crystal, symmetry, system, theory, remark, result
RuSi, #221, "F bound to the Si vacancy, F coordinated by 8 Ru and 6 Si, vacancy formation energy included, F referenced to F2 gas and removed Si to elemental Si", r2SCAN+rVV10 on rescaled r2SCAN geometries, not checked against measurements, solution energy without ZPE correction -0.17 eV; solution energy E_sol with r²SCAN ZPE -0.16 eV
MoN, #62, interstitial cobalt atom (Co_i), RPBE on r2SCAN geometries, "not checked against measurements; the perfect host can distort, which makes this less sure", heat of solution of Co from bulk cobalt 3.69 eV
one Ru interstitial in phosphorus-doped silica glass with one P per eight Si, -, "q = +3, midgap Fermi level, mean over the most stable site in each supercell", PBEsol on r2SCAN geometries, not checked against measurements; the glass is a bond-switching model, heat of solution relative to bulk Ru 9.38 eV; solution energy relative to an isolated Ru atom 1.62 eV
an extra Ir atom in amorphous SiO2, -, "charge +2, Fermi level at mid-gap, mean over cells' lowest sites", HSE06 on r2SCAN geometries, not checked against measurements; a learned potential made the glass, solution energy relative to an isolated Ir atom 0.35 eV
interstitially incorporated Co in amorphous Al2O3, -, "q = +1, midgap Fermi level, mean over the most stable site in each supercell", r2SCAN meta-GGA, not checked against measurements; a learned potential made the glass, heat of solution relative to bulk Co 1.55 eV; solution energy relative to an isolated Co atom -3.08 eV
interstitially incorporated Zn in amorphous Al3O3N, -, "in the 0 charge state, mean over the most stable site of each cell", PBEsol on r2SCAN geometries, not checked against measurements; a learned potential made the glass, heat of solution relative to bulk Zn 1.95 eV; solution energy relative to an isolated Zn atom 0.37 eV
NbC, Fm-3m, "Ru on C's site, rich limits set by the pure elements or spontaneous vacancies, ignoring other compounds", r2SCAN meta-GGA, not checked against measurements, dissolution energy of Ru from bulk Ru (Nb-rich) 4.79 eV; dissolution energy of Ru from bulk Ru (C-rich) 4.85 eV
amorphous-phase Al2O3, -, "one N2 molecule, deepest energy well in a single cell, centered 2.16 Å from the closest atom of the undisturbed matrix, with a closest contact of 2.36 Å between N and O", r2SCAN+rVV10, "not checked against measurements; a learned potential made the glass; for the intact gas, which may also react with the glass", "solution energy E_sol (gas-phase reference, negative = bound) 0.90 eV; E_sol(with ZPE) − E_sol(without ZPE) 0.06 eV"
ZrB2, P6/mmm, "Al on Zr's site, rich limits set by the pure elements or spontaneous vacancies, ignoring other compounds", PBEsol on r2SCAN geometries, not checked against measurements; may not be converged with the cell's size, dissolution energy of Al from bulk Al (Zr-rich) 3.56 eV; dissolution energy of Al from bulk Al (B-rich) 0.32 eV
TiN, #225, sodium atom occupying a titanium lattice site (NaTi), PBEsol on r2SCAN geometries, not checked against measurements, "Na impurity formation energy, referenced to bulk Na and bulk Ti 3.45 eV"
one Zn interstitial in phosphorus-doped silica glass with one P per eight Si, -, "q = +2, midgap Fermi level, mean over the most stable site in each supercell", HSE06 on r2SCAN geometries, not checked against measurements; the glass is a bond-switching model, solution energy relative to an isolated Zn atom 0.42 eV
AlRu, #221, iron atom occupying an aluminum lattice site (FeAl), PBEsol on r2SCAN geometries, not checked against measurements, "Fe impurity formation energy, referenced to bulk Fe and bulk Al 1.37 eV"
low-density non-crystalline SiO2, -, "one Cl2 molecule, deepest energy well in a single cell, centered 3.52 Å from the closest atom of the undisturbed matrix, with a closest contact of 2.91 Å between Cl and O", rev-vdW-DF2 on r2SCAN+rVV10 geometries, not checked against measurements; the glass is a bond-switching model, "solution energy E_sol (gas-phase reference, negative = bound) -0.48 eV"
amorphous SiOCN with 11 at.% H (Si40O40N18C10H14 model), -, "one NH3 molecule, deepest energy well in a single cell, centered 2.33 Å from the closest atom of the undisturbed matrix, with a closest contact of 2.01 Å between N and Si", rev-vdW-DF2 on r2SCAN+rVV10 geometries, not checked against measurements; the glass is a bond-switching model, "solution energy E_sol (gas-phase reference, negative = bound) -0.79 eV"
isolated Zn atom dissolved in low-density a-SiO2, -, "q = +1, midgap Fermi level, mean over the most stable site in each supercell", HSE06 on r2SCAN geometries, not checked against measurements; the glass is a bond-switching model, solution energy relative to an isolated Zn atom 0.85 eV
an extra K atom in amorphous Na2Si2O5, -, "charge +1, Fermi level at mid-gap, mean over cells' lowest sites", PBEsol on r2SCAN geometries, not checked against measurements; a learned potential made the glass, heat of solution relative to bulk K -1.60 eV; solution energy relative to an isolated K atom -2.53 eV
ScAl3, #221, lanthanum atom occupying an aluminum lattice site (LaAl), PBEsol on r2SCAN geometries, not checked against measurements, "La impurity formation energy, referenced to bulk La and bulk Al 2.86 eV"
"hydrogenated amorphous carbon (a-C:H, 36 at.% H, C96H54 cell)", -, "one Ne atom, deepest energy well in a single cell, centered 2.38 Å from the closest atom of the undisturbed matrix, with a closest contact of 2.43 Å between Ne and H", r2SCAN on r2SCAN+rVV10 geometries, not checked against measurements; the glass is a bond-switching model, "solution energy E_sol (gas-phase reference, negative = bound) 0.03 eV"
TiSi2, #70, interstitial germanium atom (Ge_i), optB86b-vdW on r2SCAN geometries, not checked against measurements; it pushes an atom of Si off its site, heat of solution of Ge from bulk germanium 2.56 eV
Al2Cu, #140, "hafnium atom occupying an aluminum lattice site (HfAl), element-rich limits at μi = μi(pure element) or where a vacancy formation energy reaches zero, other compounds neglected", optB86b-vdW on r2SCAN geometries, not checked against measurements, dissolution energy of Hf from bulk Hf (Cu-rich) -0.57 eV; dissolution energy of Hf from bulk Hf (Al-rich) -0.33 eV
Ir, Fm-3m, "B trapped at a vacancy, B next to 5 Ir, including the vacancy's formation, B taken from α-rhombohedral B", PBEsol on rescaled r2SCAN geometries, not checked against measurements, solution energy without ZPE correction 1.65 eV
an extra Ru atom in organosilicate glass (SiCOH) with two methyl groups to three Si, -, "charge -1, Fermi level at mid-gap, mean over cells' lowest sites", r2SCAN+rVV10 on r2SCAN geometries, not checked against measurements; the glass is a bond-switching model, heat of solution relative to bulk Ru 5.99 eV; solution energy relative to an isolated Ru atom -0.68 eV
one Ba atom dissolved in the fluorosilicate dielectric (SiOF) with 7% F, -, "q = +2, midgap Fermi level, mean over the most stable site in each supercell", PBEsol on r2SCAN geometries, not checked against measurements; the glass is a bond-switching model, heat of solution relative to bulk Ba -2.45 eV; solution energy relative to an isolated Ba atom -4.57 eV
Si40C44H60 model of a-SiC:H at 42 at% H, -, "one CH4 molecule, most stable site in a single supercell, center 2.69 Å from the nearest unperturbed host atom, shortest guest–host distance d(H–H) = 2.19 Å", rev-vdW-DF2 on r2SCAN+rVV10 geometries, not checked against measurements; the glass is a bond-switching model, "solution energy E_sol (gas-phase reference, negative = bound) -0.39 eV"